Simulation summary

## Bi1 Ge2 Sb3 Te8 in Pm, +2% (001) biaxial strain
PBE0@PBE results
remark: doubtful: the step to a band edge, which was taken from another method's bands, may not hold here
theoretical lowest direct bandgap: 0.934 eV

## rock-salt GeC in Fm-3m
r²SCAN+D3(BJ) results
enthalpy of formation: 1.20 eV per atom